amorphous Al₂O₃ with a surface OH density of 7.2 nm⁻², surface O atom (bonded to 2 H and Al; donating an H bond to O; 0.7 Å below the adsorbate-free surface's top heavy atom) beside reacted HF (split into F (on Al) and H (on O)), areal coverage of 0.90 per square nanometer by HSE06 ΔSCF on r2SCAN+rVV10 geometries (remark: its lab check passed, but had no case like this; one small patch, and a learned potential made the glass; the surface is metastable, as it has a lower form; other products may be lower) => O 1s binding energy (referenced to the vacuum level of the adsorbate-free surface, calibrated to one measured line) 539.32 eV, O 1s core-level shift with respect to the substrate line 3.33 eV
surface-hydroxylated m-HfO₂(001) (7.6 OH_br/nm²), surface O atom (bonded to H and 2 Hf, and to Sn of the adsorbate; 0.1 Å above the adsorbate-free surface's top heavy atom) beside the adsorbed product of the step O-H* + Sn(NMe2)4 → O-Sn(NMe2)3* + HNMe2, areal coverage of 0.95 per square nanometer by PBEsol ΔSCF on r2SCAN+rVV10 geometries (remark: its lab check passed, but had no case like this; the product may have lower forms) => O 1s binding energy (referenced to the vacuum level of the adsorbate-free surface, calibrated to one measured line) 537.09 eV, O 1s core-level shift with respect to the substrate line 1.69 eV
OH-terminated α-cristobalite SiO₂(101) bearing 4.9 single Si–OH groups per square nanometer, surface O atom (bonded to H and Si, and to Hf of the adsorbate; donating an H bond to O; level with the adsorbate-free surface's top heavy atom) beside the adsorbed product of the step O-Hf(NEtMe)3* + N2H4 → O-Hf(NEtMe)2(NHNH2)* + HNEtMe (earlier: Hf(NEtMe)4 binds at O-H and loses NEtMe as HNEtMe), areal coverage of 0.61 per square nanometer by r2SCAN ΔSCF on r2SCAN+rVV10 geometries (remark: its lab check passed, but had no case like this; the product may have lower forms) => O 1s binding energy (referenced to the vacuum level of the adsorbate-free surface, calibrated to one measured line) 538.52 eV, O 1s core-level shift with respect to the substrate line 0.55 eV, O 1s BE shift from the substrate line (initial-state part only) 0.62 eV, final-state contribution to the O 1s core-level shift relative to the substrate peak -0.07 eV
bare Ru(0001), O atom (bonded to C, and to 2 Ru of the surface) of intact adsorbed MeCHO, coverage 0.99 per nm² by r2SCAN ΔSCF on r2SCAN+rVV10 geometries (remark: at best metastable, as a reacted form is lower) => oxygen 1s electron binding energy below the Fermi level after calibration against a single experimental peak 530.92 eV